Calculated properties

Compound, Space group, System, lab value, Functional, Remark, Result
Mg2PdAu3Zn10, "Cm, No. 8", -, -, DFT-PBEsol, -, mean atomic volume 15.6 Å3/atom
ordered Mn3Si1.5Ge0.5, "R3m, No. 160", -, -, SCAN+rVV10, -, net magnetic moment μ 1.56 μB/atom
ZrNiBi(110) slab, "F-43m, No. 216", t_film = 11.0 Å, -, DFT (LDA), -, average DOS within approximately ±0.2 eV of the Fermi level 0.577 states/eV per atom
HfTaNbC3, P4mm, "W substituting for Ta (site 2 of 2), 1 in 8", -, SCAN+rVV10, -, average DOS within approximately ±0.4 eV of the Fermi level 0.285 states/eV per atom
RhPt5(100) slab, "Cmmm, No. 65", t_film = 3.9 Å, -, DFT-HSE06, doubtful: it includes the strain energy of another functional's geometry, specific surface energy 2.12 J/m2
ferroelectric LiTaO3, R3c, "Pb substituting for Ta, 1 in 8", undoped LiTaO3 (R3c): band gap 4.7 eV, B3PW91, -, computed max. energy gap near EF 3.459 eV; computed gap between the highest occupied and lowest unoccupied levels 0.000 eV; net magnetic moment of the simulation cell (spin only) 1 μB; maximum spin magnetic moment on a single atom 0.162 μB
Pd3Ag4(100) slab, "Immm, No. 71", t_film = 4.2 Å, -, DFT-PBEsol, -, WF 4.57 eV
C15 NbCr2, -, "Ag_Nb, 1/8 substitution", -, BEEF-vdW, -, average DOS within approximately ±0.4 eV of the Fermi level 1.005 states/eV per atom
Zn13Al2, R-3m, -, -, HISS, -, average DOS within approximately ±0.4 eV of the Fermi level 0.244 states/eV per atom
Sr3Sn2O7, "Cmcm, No. 63", "P_O (site 2 of 4), 1/14 substitution", -, DFT-r2SCAN, -, a 20.69 angstrom; lattice parameter b 6.016 angstrom; lattice constant c 5.885 angstrom; avg. dopant–NN distance (2 neighbors) 2.383 angstrom; per-atom volume change ΔV/V0 6.839 %
HfSn2Se6, -, "Sc_Hf in a sheet, 1/4 substitution", -, DFT-PBEsol, -, WF 6.09 eV
CoHfF6, Fm-3m, -, -, PBEsol+DMFT, -, largest long-lived d-shell local moment in the paramagnetic state 2.924 μB; maximum instantaneous local moment of a d shell 2.937 μB